Calculated properties

formula; symmetry; theory; nearest neighbours (H–O) [Å]; nearest neighbours (H–C) [Å]; nearest neighbours (C–O) [Å]; nearest neighbours (N–C) [Å]; nearest neighbours (Pd–O) [Å]
C14H12N2O10Pd; #2; r2SCAN+rVV10; 0.98; 1.08; 1.22; 1.34; 1.99